Relaxed structures from a DFT study of the Ta-terminated rock-salt TaN(111) / Si-terminated fluorite CoSi2(111) junction

They can include metastable forms and reference structures, such as a clean host or a free molecule. Learned potentials proposed many of the starting structures, and made any amorphous part.

The stack (Co36N52Si72Ta52), relaxed in r2SCAN under constraints:
212
Lattice="11.2426 0 0 -5.6213 9.7364 0 0 0 35" pbc="T T F"
N 1.73 0.499 6.5
N 9.945 1.248 6.5
N 6.919 1.997 6.5
N 3.892 2.746 6.5
N 0.865 3.495 6.5
N -2.162 4.244 6.5
N 6.054 4.993 6.5
N 3.027 5.742 6.5
N 0 6.491 6.5
N -3.027 7.24 6.5
N 5.189 7.989 6.5
N 2.162 8.738 6.5
N -0.865 9.487 6.5
Ta 6.486 0.25 7.764
Ta 3.459 0.999 7.764
Ta 0.432 1.748 7.764
Ta 8.648 2.497 7.764
Ta 5.621 3.245 7.764
Ta 2.594 3.994 7.764
Ta -0.432 4.743 7.764
Ta 7.783 5.492 7.764
Ta 4.756 6.241 7.764
Ta 1.73 6.99 7.764
Ta -1.297 7.739 7.764
Ta -4.324 8.488 7.764
Ta 3.892 9.237 7.764
N 0 0 9.028
N 8.216 0.749 9.028
N 5.189 1.498 9.028
N 2.162 2.247 9.028
N -0.865 2.996 9.028
N 7.351 3.745 9.028
N 4.324 4.494 9.028
N 1.297 5.243 9.028
N -1.73 5.992 9.028
N 6.486 6.741 9.028
N 3.459 7.49 9.028
N 0.432 8.238 9.028
N -2.594 8.987 9.028
Ta 1.73 0.499 10.292
Ta 9.945 1.248 10.292
Ta 6.919 1.997 10.292
Ta 3.892 2.746 10.292
Ta 0.865 3.495 10.292
Ta -2.162 4.244 10.292
Ta 6.054 4.993 10.292
Ta 3.027 5.742 10.292
Ta 0 6.491 10.292
Ta -3.027 7.24 10.292
Ta 5.189 7.989 10.292
Ta 2.162 8.738 10.292
Ta -0.865 9.487 10.292
N 6.486 0.25 11.555
N 3.459 0.999 11.555
N 0.432 1.748 11.555
N 8.648 2.497 11.555
N 5.621 3.245 11.555
N 2.594 3.994 11.555
N -0.432 4.743 11.555
N 7.783 5.492 11.555
N 4.756 6.241 11.555
N 1.73 6.99 11.555
N -1.297 7.739 11.555
N -4.324 8.488 11.555
N 3.892 9.237 11.555
Ta 0 0 12.819
Ta 8.216 0.749 12.819
Ta 5.189 1.498 12.819
Ta 2.162 2.247 12.819
Ta -0.865 2.996 12.819
Ta 7.351 3.745 12.819
Ta 4.324 4.494 12.819
Ta 1.297 5.243 12.819
Ta -1.73 5.992 12.819
Ta 6.486 6.741 12.819
Ta 3.459 7.49 12.819
Ta 0.432 8.238 12.819
Ta -2.594 8.987 12.819
N 1.685 0.388 14.04
N 3.889 2.83 14.042
N -3 7.337 14.028
N 5.15 7.985 14.032
N 9.992 1.362 14.063
N 6.987 2.111 14.077
N 0.937 3.58 14.105
N -2.058 4.207 14.068
N 5.915 4.912 14.104
N -0.855 9.272 14.121
N 2.912 5.768 14.182
N 0.085 6.52 14.193
N 2.114 8.546 14.171
Ta 7.753 5.469 15.024
Ta 3.486 0.923 15.089
Ta 3.865 9.319 15.131
Ta 6.499 0.322 15.208
Ta 0.589 1.795 15.237
Ta 4.685 6.277 15.322
Ta -4.408 8.389 15.271
Ta 8.892 2.668 15.509
Ta 5.535 3.079 15.468
Ta 2.644 3.955 15.485
Ta -0.295 4.811 15.455
Ta -1.384 7.556 15.477
Ta 1.694 7.144 15.807
Co 7.189 4.122 17.032
Si 3.477 2.007 17.347
Si -2.152 5.179 17.272
Co 7.161 6.82 17.316
Si -3.068 9.079 17.335
Si 7.11 1.837 17.353
Si -0.48 1.872 17.44
Si 5.261 5.015 17.44
Si 3.67 8.248 17.384
Si -0.233 8.602 17.425
Si 1.476 5.134 17.494
Co 5.687 9.316 17.62
Co 1.813 9.383 17.804
Co 1.481 2.985 17.881
Co 3.425 6.126 17.913
Co -0.336 6.346 17.867
Co 5.314 2.903 18.243
Co 9.014 2.927 18.175
Si 1.581 0.896 18.839
Si -2.243 7.285 18.796
Si 1.608 7.306 18.808
Si 5.42 7.255 18.797
Si 5.42 0.75 18.894
Si 9.13 0.743 18.868
Si 3.414 4.018 18.895
Si -0.356 4.073 18.869
Si 7.192 3.867 19.142
Si 1.559 2.991 20.342
Si -0.274 6.228 20.307
Si 3.462 6.189 20.323
Si 1.645 9.442 20.339
Si 5.391 9.427 20.297
Si 7.213 6.208 20.442
Si -2.127 9.456 20.448
Si 5.319 2.944 20.517
Si 9.098 2.947 20.477
Co -2.161 7.296 21.043
Co 5.371 0.745 21.128
Co 1.623 0.8 21.054
Co 9.145 0.754 21.11
Co 3.426 4.039 21.142
Co -0.275 4.076 21.125
Co 1.603 7.29 21.073
Co 5.343 7.281 21.051
Co 7.211 4.094 21.234
Si -0.247 1.881 21.928
Si 7.248 1.856 21.944
Si 1.584 5.152 21.924
Si -0.268 8.329 21.942
Si 3.482 8.341 21.931
Si -4.035 8.376 21.941
Si 3.476 1.87 21.951
Si 5.292 5.141 21.951
Si -2.122 5.152 21.951
Si 1.606 0.793 23.45
Si 5.354 0.793 23.45
Si 9.101 0.793 23.45
Si -0.268 4.039 23.45
Si 3.48 4.039 23.45
Si 7.228 4.039 23.45
Si -2.141 7.284 23.45
Si 1.606 7.284 23.45
Si 5.354 7.284 23.45
Co -0.268 1.875 24.224
Co 3.48 1.875 24.224
Co 7.228 1.875 24.224
Co -2.141 5.121 24.224
Co 1.606 5.121 24.224
Co 5.354 5.121 24.224
Co -4.015 8.366 24.224
Co -0.268 8.366 24.224
Co 3.48 8.366 24.224
Si 1.606 2.957 24.997
Si 5.354 2.957 24.997
Si 9.101 2.957 24.997
Si -0.268 6.203 24.997
Si 3.48 6.203 24.997
Si 7.228 6.203 24.997
Si -2.141 9.448 24.997
Si 1.606 9.448 24.997
Si 5.354 9.448 24.997
Si -0.268 1.875 26.526
Si 3.48 1.875 26.526
Si 7.228 1.875 26.526
Si -2.141 5.121 26.526
Si 1.606 5.121 26.526
Si 5.354 5.121 26.526
Si -4.015 8.366 26.526
Si -0.268 8.366 26.526
Si 3.48 8.366 26.526
Co 1.606 2.957 27.3
Co 5.354 2.957 27.3
Co 9.101 2.957 27.3
Co -0.268 6.203 27.3
Co 3.48 6.203 27.3
Co 7.228 6.203 27.3
Co -2.141 9.448 27.3
Co 1.606 9.448 27.3
Co 5.354 9.448 27.3
Si 1.606 0.793 28.073
Si 5.354 0.793 28.073
Si 9.101 0.793 28.073
Si -0.268 4.039 28.073
Si 3.48 4.039 28.073
Si 7.228 4.039 28.073
Si -2.141 7.284 28.073
Si 1.606 7.284 28.073
Si 5.354 7.284 28.073

The stack (Co37N52Si74Ta52), relaxed in r2SCAN under constraints:
215
Lattice="11.2426 0 0 -5.6213 9.7364 0 0 0 35" pbc="T T F"
N 1.73 0.499 6.5
N 9.945 1.248 6.5
N 6.919 1.997 6.5
N 3.892 2.746 6.5
N 0.865 3.495 6.5
N -2.162 4.244 6.5
N 6.054 4.993 6.5
N 3.027 5.742 6.5
N 0 6.491 6.5
N -3.027 7.24 6.5
N 5.189 7.989 6.5
N 2.162 8.738 6.5
N -0.865 9.487 6.5
Ta 6.486 0.25 7.764
Ta 3.459 0.999 7.764
Ta 0.432 1.748 7.764
Ta 8.648 2.497 7.764
Ta 5.621 3.245 7.764
Ta 2.594 3.994 7.764
Ta -0.432 4.743 7.764
Ta 7.783 5.492 7.764
Ta 4.756 6.241 7.764
Ta 1.73 6.99 7.764
Ta -1.297 7.739 7.764
Ta -4.324 8.488 7.764
Ta 3.892 9.237 7.764
N 0 0 9.028
N 8.216 0.749 9.028
N 5.189 1.498 9.028
N 2.162 2.247 9.028
N -0.865 2.996 9.028
N 7.351 3.745 9.028
N 4.324 4.494 9.028
N 1.297 5.243 9.028
N -1.73 5.992 9.028
N 6.486 6.741 9.028
N 3.459 7.49 9.028
N 0.432 8.238 9.028
N -2.594 8.987 9.028
Ta 1.73 0.499 10.292
Ta 9.945 1.248 10.292
Ta 6.919 1.997 10.292
Ta 3.892 2.746 10.292
Ta 0.865 3.495 10.292
Ta -2.162 4.244 10.292
Ta 6.054 4.993 10.292
Ta 3.027 5.742 10.292
Ta 0 6.491 10.292
Ta -3.027 7.24 10.292
Ta 5.189 7.989 10.292
Ta 2.162 8.738 10.292
Ta -0.865 9.487 10.292
N 6.486 0.25 11.555
N 3.459 0.999 11.555
N 0.432 1.748 11.555
N 8.648 2.497 11.555
N 5.621 3.245 11.555
N 2.594 3.994 11.555
N -0.432 4.743 11.555
N 7.783 5.492 11.555
N 4.756 6.241 11.555
N 1.73 6.99 11.555
N -1.297 7.739 11.555
N -4.324 8.488 11.555
N 3.892 9.237 11.555
Ta 0 0 12.819
Ta 8.216 0.749 12.819
Ta 5.189 1.498 12.819
Ta 2.162 2.247 12.819
Ta -0.865 2.996 12.819
Ta 7.351 3.745 12.819
Ta 4.324 4.494 12.819
Ta 1.297 5.243 12.819
Ta -1.73 5.992 12.819
Ta 6.486 6.741 12.819
Ta 3.459 7.49 12.819
Ta 0.432 8.238 12.819
Ta -2.594 8.987 12.819
N 3.953 2.667 13.998
N 0.703 3.557 14.037
N 1.626 0.461 14.109
N -2.215 4.187 14.113
N 6.021 4.786 14.108
N 3.171 5.839 14.063
N -0.123 6.561 14.064
N -2.96 7.31 14.099
N 5.205 8.108 14.132
N 2.268 8.816 14.065
N -0.745 9.388 14.109
N 9.954 1.322 14.161
N 6.931 1.934 14.161
Ta 2.591 3.991 14.934
Ta 1.704 6.993 15.08
Ta 3.481 0.848 15.194
Ta -0.552 4.853 15.338
Ta 7.704 5.55 15.304
Ta 4.938 6.274 15.272
Ta 0.534 1.901 15.413
Ta 5.532 3.052 15.419
Ta 6.59 0.073 15.53
Ta -4.179 8.506 15.534
Ta 8.567 2.55 15.607
Ta -1.333 7.693 15.59
Ta 4.277 9.424 15.632
Co 2.706 8.179 17.045
Si 2.783 2.465 17.057
Si 1.368 4.555 17.105
Si 3.924 4.651 17.081
Si 0.629 0.457 17.545
Si 4.764 0.711 17.484
Si 6.795 3.777 17.506
Si -2.906 7.035 17.544
Si 0.716 7.254 17.477
Si 8.352 0.725 17.553
Si -1.019 3.652 17.553
Si 4.616 7.153 17.667
Co -2.863 9.266 17.962
Co -0.984 5.99 18.133
Co 6.486 5.976 18.105
Co 0.909 2.623 18.312
Co 4.72 2.888 18.261
Co 0.883 9.345 18.32
Co 2.607 6.024 18.384
Co 8.46 2.731 18.468
Co 4.49 9.224 18.455
Si 8.389 4.93 19.113
Si -1.02 8.206 19.062
Si 6.493 8.168 19.075
Si 2.819 1.623 19.231
Si 10.276 1.626 19.231
Si 6.519 1.736 19.186
Si 0.813 4.865 19.307
Si 4.607 5 19.277
Si 2.657 8.166 19.303
Si 4.64 2.787 20.633
Si -1.019 6.018 20.583
Si 6.513 6.009 20.589
Si -2.873 9.228 20.561
Si 0.891 2.715 20.669
Si 8.387 2.756 20.725
Si 2.707 5.992 20.704
Si 4.596 9.241 20.728
Si 0.849 9.28 20.658
Co 2.784 1.65 21.423
Co 8.363 4.954 21.395
Co -1.024 8.162 21.358
Co 6.52 8.162 21.359
Co 6.479 1.694 21.458
Co 10.27 1.67 21.489
Co 0.84 4.894 21.474
Co 4.621 4.946 21.457
Co 2.711 8.152 21.498
Si 0.906 0.569 22.226
Si 4.627 0.568 22.23
Si 8.359 0.599 22.227
Si -1.033 3.844 22.234
Si 2.75 3.823 22.226
Si 6.501 3.864 22.225
Si -2.874 7.093 22.228
Si 0.821 7.075 22.228
Si 4.64 7.104 22.231
Si 2.738 1.672 23.751
Si 6.486 1.672 23.751
Si 10.233 1.672 23.751
Si 0.865 4.917 23.751
Si 4.612 4.917 23.751
Si 8.36 4.917 23.751
Si -1.009 8.163 23.751
Si 2.738 8.163 23.751
Si 6.486 8.163 23.751
Co 0.865 0.59 24.525
Co 4.612 0.59 24.525
Co 8.36 0.59 24.525
Co -1.009 3.836 24.525
Co 2.738 3.836 24.525
Co 6.486 3.836 24.525
Co -2.883 7.081 24.525
Co 0.865 7.081 24.525
Co 4.612 7.081 24.525
Si 0.865 2.754 25.299
Si 4.612 2.754 25.299
Si 8.36 2.754 25.299
Si -1.009 5.999 25.299
Si 2.738 5.999 25.299
Si 6.486 5.999 25.299
Si -2.883 9.245 25.299
Si 0.865 9.245 25.299
Si 4.612 9.245 25.299
Si 0.865 0.59 26.827
Si 4.612 0.59 26.827
Si 8.36 0.59 26.827
Si -1.009 3.836 26.827
Si 2.738 3.836 26.827
Si 6.486 3.836 26.827
Si -2.883 7.081 26.827
Si 0.865 7.081 26.827
Si 4.612 7.081 26.827
Co 0.865 2.754 27.601
Co 4.612 2.754 27.601
Co 8.36 2.754 27.601
Co -1.009 5.999 27.601
Co 2.738 5.999 27.601
Co 6.486 5.999 27.601
Co -2.883 9.245 27.601
Co 0.865 9.245 27.601
Co 4.612 9.245 27.601
Si 2.738 1.672 28.375
Si 6.486 1.672 28.375
Si 10.233 1.672 28.375
Si 0.865 4.917 28.375
Si 4.612 4.917 28.375
Si 8.36 4.917 28.375
Si -1.009 8.163 28.375
Si 2.738 8.163 28.375
Si 6.486 8.163 28.375
